Simulation summary

According to DFT-r2SCAN, an O atom (neighbours Ga at 1.87 Å (which has 4 O), In at 2.08 Å (5 O), In at 2.17 Å (4 O), Zn at 2.37 Å (6 O); 3.44 Å from the defect) at an O vacancy (charge +1; the missing O was bonded to 2 In, 1 Ga and 1 Zn; nearest metals In at 1.9 Å, Zn at 2.3 Å, In at 2.8 Å, Ga at 3.3 Å and Ga at 3.4 Å) in a-InGaZnO4 obtained at a quenching rate of 270 K ps⁻¹ (remark: not checked against measurements; a learned potential made the glass; it may ionize in a larger cell; this form is never the stable one in HSE06) has an A_iso(¹⁷O) of -81.0 MHz, a principal value of A(¹⁷O) with the smallest magnitude of -70.0 MHz, a ¹⁷O HFC tensor principal value of intermediate magnitude of -70.0 MHz and a principal ¹⁷O hyperfine coupling constant of largest magnitude of -102 MHz.
According to HSE06 on r2SCAN geometries, an O atom (neighbours Ga at 1.81 Å (which has 3 O), Zn at 1.95 Å (4 O), In at 2.03 Å (5 O); 2.79 Å from the defect) at an O vacancy (charge +1; the missing O was bonded to 2 Ga and 1 Zn; nearest metals Ga at 1.9 Å, Zn at 2.6 Å, Ga at 2.9 Å, Zn at 3.1 Å and Zn at 3.2 Å) in a-In–Ga–Zn–O with cation ratio In:Ga:Zn = 1:1:2 (remark: not checked against measurements; a learned potential made the glass; this form is never the stable one in HSE06) has an A_iso(¹⁷O) of -50.0 MHz, a principal value of A(¹⁷O) with the smallest magnitude of -39.3 MHz, a ¹⁷O HFC tensor principal value of intermediate magnitude of -39.8 MHz and a principal ¹⁷O hyperfine coupling constant of largest magnitude of -70.9 MHz.
At the DFT-r2SCAN level, an O atom (neighbours Ga at 1.84 Å (which has 4 O), Ga at 1.88 Å (4 O), Ga at 2.04 Å (4 O); 2.99 Å from the defect) at an O vacancy holding one H (charge 0; as H on metal; the missing O was bonded to 3 Ga; nearest metals Ga at 1.8 Å, Ga at 1.9 Å, Ga at 2.1 Å, Ga at 3.1 Å and Ga at 3.3 Å) in non-crystalline Ga2O3 (remark: not checked against measurements; a learned potential made the glass; this form is never the stable one in HSE06) shows an A_iso(¹⁷O) of -139 MHz, a principal value of A(¹⁷O) with the smallest magnitude of -124 MHz, a ¹⁷O HFC tensor principal value of intermediate magnitude of -125 MHz and a principal ¹⁷O hyperfine coupling constant of largest magnitude of -167 MHz.